Computed values

## amorphous oxide with a metal composition of In:Ga:Zn = 3:1:2, Zn atom (bonded to 4 O; to 5 O without the defect; 3.26 Å from the defect) at interstitial H (charge -1; as a hydroxyl; nearest metals In at 2.7 Å, In at 2.8 Å, In at 2.8 Å, Ga at 2.9 Å and Zn at 3.3 Å)
LAK on r²SCAN geometries results
remark: such values missed their lab check; a learned potential made the glass; it may ionize in a larger cell; metals trap two of the electrons, and in HSE06 such forms are almost never as stable as charge +1
⁶⁷Zn C_Q: 18.7 MHz